According to r²SCAN, CdCsSb (P4/nmm) has a bulk modulus of 19 GPa. At the r²SCAN+rVV10 level, SrCaAlGeO6 (F-43m) shows a bulk modulus of 191 GPa.